Simulation summary

- orthorhombic Pt₂EuCP in Cmcm, no. 63: PBE+U computed gap between filled and empty bands at the mesh's k-points, which can be wider than the band gap (0 if under 0.1 eV) 0.00 eV
- NaSbMn2O6 in P4mm: PBE+U computed gap between filled and empty bands at the mesh's k-points, which can be wider than the band gap (0 if under 0.1 eV) 0.00 eV